Computed values

[PBE+U] barium strontium titanium oxide (BaSrTi2O6) (R3m), neutral vacancy on the Ti sublattice (site 2 of 2), simulation box of 30 atoms: net spin magnetisation per cell = 4 Bohr magnetons, highest spin moment of any atom = 0.919 Bohr magnetons
[PBE+D3(BJ)] ordered WS1.75Te0.25 (P3m1), Bi atom occupying a W lattice site (site 2 of 4), doped with 8.33% bismuth (remark: doubtful): net spin magnetisation per cell = 0.182 Bohr magnetons, highest spin moment of any atom = 0.043 Bohr magnetons
[DFT (PBE)] GaAl4P4As (Cm), neutral Al vacancy (site 1 of 4), 30-atom cell (remark: doubtful: the moment doesn't fit the electron count, so bands are partly filled on this k-mesh): net spin magnetisation per cell = 1.735 Bohr magnetons, highest spin moment of any atom = 0.238 Bohr magnetons
[DFT (PBE)] delafossite InCuO2, N atom occupying an O lattice site, substituted fraction x = 1/14: net spin magnetisation per cell = 0.999 Bohr magnetons, highest spin moment of any atom = 0.189 Bohr magnetons